beta-Ga2O3, defect pair of a nitrogen substitutional on oxygen and the hydrogen interstitial, charge 0, on the O site with 3 Ga at 1.84 to 1.94 Å by r²SCAN => Bader charge of Ga (mean over 2 atoms 2.0 Å from the defect's centre) 1.84 e, Bader charge of Ga (one atom 2.1 Å from the defect's centre) 1.94 e, Bader charge of O (one atom 2.2 Å from the defect's centre) -1.30 e, Bader charge of O (mean over 4 atoms 2.7 Å from the defect's centre) -1.31 e, Bader charge of Ga (mean over 2 atoms 2.9 Å from the defect's centre) 1.90 e, Bader charge of Ga (one atom 3.0 Å from the defect's centre) 1.99 e
wurtzite GaN, defect pair of an arsenic substitutional on nitrogen and an arsenic substitutional on nitrogen, charge +2 by r²SCAN => Bader charge of Ga (one atom 2.0 Å from the defect's centre) 1.26 e, Bader charge of Ga (mean over 4 atoms 2.8 Å from the defect's centre) 1.46 e, Bader charge of N (mean over 2 atoms 2.9 Å from the defect's centre) -1.60 e, Bader charge of N (one atom 3.1 Å from the defect's centre) -1.57 e, Bader charge of N (one atom 3.5 Å from the defect's centre) -1.60 e, Bader charge of N (one atom 3.6 Å from the defect's centre) -1.60 e
clean (110)-oriented GaAs surface, surface Ga atom (bonded to 3 As, and to C of the adsorbate; 0.1 Å below the adsorbate-free surface's top heavy atom) beside reacted GaMe3 (split into C2H6Ga (on As) and CH3 (on Ga)), coverage 0.74 per nm² by r2SCAN on r2SCAN+rVV10 geometries (remark: other products may be lower) => Bader charge of Ga (ground state) 0.89 e, Bader charge of Ga (with the core hole, counting its charge) 0.90 e